Computed values

Task: estimate the PBEsol result for the point defect Bi_Hf (site 2 of 2) in tetragonal Hf3Ba4S10 in I4/mmm, #139 (1 of 6 replaced) (remark: doubtful: the moment doesn't fit the electron count, so bands are partly filled on this k-mesh).
Answer: cell spin magnetic moment 0.512 μ_B and maximum site-projected spin moment 0.040 μ_B

Task: estimate the r²SCAN+D3(BJ)-ATM result for the point defect F_i⁰ in rhombohedral BiNaF6 in R-3, #148 (cell size N_atoms = 32).
Answer: cell spin magnetic moment 1 μ_B and maximum site-projected spin moment 0.541 μ_B